First-principles data

| compound | space group | system | method | remark | result |
|---|---|---|---|---|---|
| HfO6TaV | P42nm, tetragonal | (100) face, film thickness 7.1 Å | hybrid DFT (HSE06) | - | E_vac − E_CBM 4.10 eV |
| In3Se4 | C2/m, monoclinic | (110) face, film thickness 11.4 Å | MACE-MPA-0 (machine-learned potential) | - | specific surface energy 0.11 J/m2 |
| BiK2Na | P63/mmc, hexagonal | - | DFT (PBEsol) | - | shear modulus (VRH average) 8.92 GPa; modulus of elasticity (Hill average) 21.97 GPa; elastic constant C11 28.73 GPa; elastic constant C12 8.85 GPa; elastic constant C13 5.79 GPa; elastic constant C33 25.17 GPa |
| AsCuGeS | R3m, rhombohedral | germanium-site silicon, 1-in-13 replacement | DFT (r2SCAN) | - | energy of substitution -0.36 eV |
| Pt7Cu | Fm-3m | Ni substituting for Pt (next to 12 Pt), 1 in 28 | hybrid DFT (HSE06) | - | energy of substitution 0.15 eV |
| RhTi2 | I4/mmm, tetragonal | rhodium-site indium, with 11.1% indium | DFT (PBEsol) | - | average DOS within approximately ±0.4 eV of the Fermi level 0.675 states/eV per atom |
| Pt3V | Pm-3m, cubic | platinum-site sodium, 1-in-24 replacement | PBEsol+DMFT | - | largest lasting magnetic moment of any d shell in the paramagnetic regime 1.459 μ_B; max. d-shell μ_inst 2.274 μ_B |
| Co2Si2Yb | Fmmm, orthorhombic | - | DFT (PBEsol) | doubtful | average DOS within approximately ±0.4 eV of the Fermi level 2.335 states/eV per atom |
| HfSe8Ti2V | P2/m, monoclinic | 2D form, number of layers: 1 | r2SCAN+D3(BJ) | - | net spin moment 0.10 μB per atom |
| CuF6Y | R-3, rhombohedral | neutral fluorine vacancy defect, simulation box of 32 atoms | DD-PBE0 | doubtful | calculated largest E_g near the Fermi energy 4.109 eV |
| ilmenite-type magnesium metagermanate | R-3, rhombohedral | magnesium-site lutetium, 1-in-8 replacement | DFT (r2SCAN) | - | energy of substitution 1.14 eV |
| BaCd | - | (110) surface slab, slab thickness of about 9 Å | DFT (r2SCAN) | - | average DOS within approximately ±0.2 eV of the Fermi level 0.931 states/eV per atom |
| α-lithium nitride | - | nitrogen-site sulfur, 1-in-8 replacement | BLYP+D3(BJ) | doubtful: it includes the strain energy of another functional's geometry | energy of substitution -0.11 eV |
| AlCo2Si | Fm-3m, cubic | silicon-site arsenic, 1-in-8 replacement | optPBE-vdW | doubtful: it includes the strain energy of another functional's geometry | energy of substitution 1.69 eV |
| SnTe4Zr | Cmc21, orthorhombic | 2D form, 2 layers thick | PET-MAD-S 1.6+D3(BJ) (machine-learned potential) | - | energy of cleavage 0.37 J/m2 |
| AgAlFeGaRh4 | I-4m2, tetragonal | - | hybrid DFT (HSE06) | - | average DOS within approximately ±0.4 eV of the Fermi level 0.248 states/eV per atom; spin polarization ratio near the Fermi energy -29.25 %; maximum site-projected spin moment 3.689 μ_B |
| Mg3MoN3 | Cmcm, orthorhombic | - | hybrid DFT (HSE06) | - | average DOS within approximately ±0.4 eV of the Fermi level 0.078 states/eV per atom |
| scandium monoselenide (ScSe) | P-6m2, hexagonal | (11-20) face, film thickness 16.3 Å | DFT (PBEsol) | - | specific surface energy 1.01 J/m2 |
| O9Pb2SrTi3 | Pm, monoclinic | neutral lead vacancy defect (site 1 of 2), simulation box of 30 atoms | DFT (r2SCAN) | - | average outward relaxation of the first-neighbor shell around the defect 0.211 Å; largest displacement of a host atom 0.614 Å |
| As3MoPTa3 | Cm, monoclinic | neutral tantalum vacancy defect (site 1 of 3), simulation box of 24 atoms | DFT (PBEsol) | - | average DOS within approximately ±0.4 eV of the Fermi level 0.354 states/eV per atom |
| AgAl4Cu | P3m1, trigonal | (11-20) face, film thickness 8.5 Å | EAM (force field) | - | specific surface energy 1.14 J/m2 |
| Cs2K2Sb2Zn | R-3m, rhombohedral | antimony-site germanium, 1-in-8 replacement | DFT (PBEsol) | - | total magnetic moment per cell 1 μ_B; maximum site-projected spin moment 0.199 μ_B |
| BPSe4 | I-4, tetragonal | - | DFT (r2SCAN) | - | hole eff. mass (directional harmonic avg.) 0.439 m_e |
| Pd8CuGe2 | Immm | (001) surface, 5.7 Å film | PET-OMat-S (machine-learned potential) | - | specific surface energy 1.30 J/m2 |